Simulation summary

Al₅As₄GaP₂ (space group P3m1), neutral Al monovacancy (site 4 of 5), 48-atom supercell by DFT-LDA (remark: doubtful: the moment doesn't fit the electron count, so bands are partly filled on this k-mesh) => total spin magnetic moment of the cell 1.178 μ_B, maximum local spin moment 0.463 μ_B
Cd₂HgMnTe₄ (space group Pmm2), Fe-for-Mn substitution, substituted fraction x = 1/4 by rMS-RPBEl => total spin magnetic moment of the cell 0.999 μ_B, maximum local spin moment 4.348 μ_B
Al₃GaIn₃P₇ (space group Cm), neutral P monovacancy (site 7 of 7), 42-atom supercell by DFT-LDA (remark: doubtful) => total spin magnetic moment of the cell 0.449 μ_B, maximum local spin moment 0.073 μ_B
AsGa₃P₂ (space group P6₃mc), Cd-for-Ga substitution (next to 1 As and 3 P), substituted fraction x = 1/24 by GGA-PBEsol (remark: doubtful) => total spin magnetic moment of the cell 0.487 μ_B, maximum local spin moment 0.036 μ_B
ordered BiSbS₁.₅Se₁.₅, Si-for-Sb substitution (6-fold site) in a sheet, substituted fraction x = 1/12 by HSE (remark: doubtful) => total spin magnetic moment of the cell 1 μ_B
Ba₄GaO₈Ta (space group Cmmm), Rb-for-Ba substitution (site 1 of 2), 12.5% Rb substitution by r²SCAN+D3(BJ)-ATM => total spin magnetic moment of the cell 1 μ_B, maximum local spin moment 0.234 μ_B
high-pressure delta-vanadium pentoxide, Rh-for-vanadium substitution, substituted fraction x = 1/8 by GGA-PBEsol => total spin magnetic moment of the cell 2 μ_B, maximum local spin moment 0.697 μ_B
FNa₃Po (space group Pm3̄m), neutral F monovacancy, 40-atom supercell by optB86b-vdW (remark: doubtful: the moment doesn't fit the electron count, so bands are partly filled on this k-mesh) => total spin magnetic moment of the cell 0.749 μ_B, maximum local spin moment 0.012 μ_B